Simulation summary

Q: What does LDA give for the (110) surface of Sc5Ir4Pd in P4/mmm (4.5 Å film) (remark: doubtful)?
A: The density of states within about 0.2 eV of the Fermi level is 0.574 states/eV per atom.